r²SCAN+rVV10 predicts that Ba2Sn3Bi2 [C2/m] has a hyperbolic bandwidth of 0.00 eV and an absorptive part ε2 of the interband dielectric function averaged from 800 to 2500 nm of 35. HSE06 hybrid DFT predicts that TlMnPdCl6 [P1] has a computed band-gap energy of 1.60 eV. r2SCAN meta-GGA predicts that Ca2Mg3Ga [Cm] has a DOS at EF of 0.47 per eV per atom. r2SCAN meta-GGA gives Sr2MgAg4Sn3 [P-4m2] a magnitude of e²qQ/h at the Mg site of 3.35 MHz and a highest NQR transition frequency for Mg of 1.00 MHz. r2SCAN meta-GGA gives Ir3GeB [P21/m] an elastic stiffness C44 of 135 GPa, an elastic stiffness C55 of 94.7 GPa, an elastic stiffness C66 of 90.1 GPa, an elastic stiffness C15 of -4.1 GPa, an elastic stiffness C25 of -14.3 GPa and an elastic stiffness C35 of 42.6 GPa. r2SCAN meta-GGA gives Mg5P8 [C2/m] a heat of formation of -0.52 eV per atom. r2SCAN meta-GGA gives Sc2Mn3Ir [P63/mmc] a μ_0M_s of 0.29 T and a P(EF) of 5 %. r²SCAN + spin-orbit coupling gives Ba3GeO5 [P4/ncc] a SOC-induced valence-band spin splitting of 0.00 meV, a valence-band spin-splitting strength αv of 0.00 eV Å, a spin-splitting energy ΔE (CB) of 0.00 meV and a conduction band spin splitting parameter αc of 0.00 eV Å. r2SCAN meta-GGA gives WCo2Ni [I4/mmm] a L* of 81, an a* of 0.00, a CIELAB b* (+ yellow, − blue) of -4 and a C* (CIELAB color) of 4. HSE06 hybrid DFT gives C14H20N2S2 [P21/c] a computed band-gap energy of 3.27 eV. r2SCAN meta-GGA predicts that Pb4AlSb3O13 [R3m] has an electron effective mass m* of 0.29 m₀. r²SCAN+rVV10 gives K2Mg2SbAs [P4mm] a volume per atom of 28.9 A^3/atom. r2SCAN meta-GGA gives Hf3Co2Rh [Cmmm] an electric field gradient Vzz at Co of -0.48 ×10²¹ V/m², a ηQ(Co) of 0.20, a magnitude of e²qQ/h at the Co site of 4.83 MHz, a highest NQR transition frequency for Co of 1.03 MHz, an electric field gradient Vzz at Rh of 3.36 ×10²¹ V/m² and a ηQ(Rh) of 0.48. r²SCAN+U predicts that NaCr(SO4)2 [P-3] has an effective density of states in the valence band at 300 K of 7.3e+20 cm⁻³, a splitting between the top valence band and the next same-spin band of 0.15 eV and an absolute VBM↑–VBM↓ separation of 0.67 eV. r2SCAN meta-GGA gives Ag3Zr3S8 [R-3m] an average atomic basin volume of silver from Bader analysis of 20.5 Å3, an average atomic basin volume of zirconium from Bader analysis of 12.6 Å3 and an average atomic basin volume of sulfur from Bader analysis of 26.7 Å3. r²SCAN+rVV10 gives tin-119 Mössbauer spectra of ZrSnSe3 [C2/m] a Sn isomer shift δ (vs. CaSnO3 or SnO2) of 3.37 mm/s, an electric quadrupole splitting at the tin nucleus of 1.12 mm/s, an electric field gradient Vzz at Sn of -13.2 ×10²¹ V/m² and a ηQ(Sn) of 0.36.